Calculations on ZnMgGeSeBrCl3 in P3m1 with HSEsol yield a magnetic moment per atom of 0.00 μB per atom.
Calculations on the (001) surface of Zr8BiTe15 in Cm (slab: large) with r2SCAN yield a meta-GGA (r2SCAN) adsorption energy for *H of 0.09 eV, a meta-GGA (r2SCAN) adsorption energy for *N of -1.46 eV and a difference in adsorption energies (H minus N) at the r²SCAN level of 1.55 eV.
Calculations on TiC in P63/mmc with r2SCAN yield a calculated bandgap of 0.00 eV.
Calculations on a neutral O vacancy in NaTh2(AsO4)3 in Cc with r2SCAN yield a net moment change per monovacancy (ΔM_vac) of 0.00 μB.
Calculations on Ga2Cu2Li4Cs4Se5S3 in C2 with HSEsol yield a magnetic moment per atom of 0.00 μB per atom.
With r2SCAN, we obtain for NbCsTe2 in P63/mmc a compression modulus of 44 GPa.
Calculations on Mg6Ca12Sb4As2S9 in C2/m with HSE06 yield a calculated band gap with SOC of 1.51 eV.
With r2SCAN, we obtain for MoWO6 in P-1 an average surface energy of the equilibrium crystal shape of 0.44 J/m^2, an area fraction of the dominant facet family in the Wulff shape of 41 %, a Wulff shape flatness of 1.13, a Wulff shape elongation of 1.72, a sphericity Ψ of the equilibrium particle shape of 0.80 and a ΔEf (5 nm particle) of -2.128 eV per atom.
With r2SCAN, we obtain for GaAsO4 in I-4 a density of 3.57 g/cm3, a decomposition energy (negative if stable) of 15 meV/atom and an atomization energy per atom of 4.48 eV per atom. Experimentally, GaAsO4 (hexagonal, P3121) has a density of 4.2 g/cm³ (calculated from X-ray cell).
Calculations on YSmGe2 in Cmcm with r2SCAN yield an average energy of a set of vacancies of 1.75 eV.
Calculations on Er3Zn6Si2 in R-3m with r2SCAN yield a volume of 18.1 A^3/atom.
With r2SCAN, we obtain for a neutral Fe vacancy in WFePt2 in P4/mmm a net moment change per monovacancy (ΔM_vac) of 3.51 μB.
With r2SCAN+rVV10, we obtain for the (0001) surface of LaRb2Sb4O12F in R-3 a surface formation energy of 0.17 J/m^2.
Calculations on Ni2BiO6 in P-31m with r2SCANh yield a calculated bandgap of 0.00 eV.
With r2SCAN+rVV10, we obtain for SnAl2BeP4 in I-4 a volume of 20.1 A^3/atom.
With HSE06, we obtain for Ac9Ca18P8NBr36 in P3m1 a calculated bandgap of 2.88 eV.
With r2SCAN+U, we obtain for Co7GeF16 in Pm a volume of 12.1 A^3/atom.
Calculations on Fe3V3Si2 in R32 with r2SCAN yield a magnetic moment per atom of 0.00 μB per atom.
With r2SCAN+rVV10, we obtain for tetragonal spinel Zn2GeO4 (remark: or more) a largest principal effective mass of holes of 50 m_e.
Calculations on Mg5Tl2In12Si5Sb2As2P20 in C2 with r2SCAN yield a magnetic moment per atom of 0.00 μB per atom.
Calculations on the (0001) surface of In3O4F in P-3 with r2SCAN+rVV10 yield an ionization energy (IE) calculated with a semilocal XC functional of 8.64 eV and an EA (semi-local DFT) of 6.81 eV.
Calculations on interstitial Li in LuAlO3 in Ia-3 with the study of a defect (r2SCAN, against HSE06's band edges, with one trapped carrier's self-interaction removed) yield a formation energy of the defect with the Fermi level at mid-gap, under growth conditions that favour it of 0.59 eV and a formation energy of interstitial Li at mid-gap, referenced to elemental Li of -0.08 eV.
Calculations on Pt3Hg2Se in I4/mmm with r2SCAN yield a heat of formation of -0.01 eV per atom.
Calculations on Cd3Ca5O8 in R-3m with HSE06 yield a calculated lowest direct bandgap of 3.81 eV.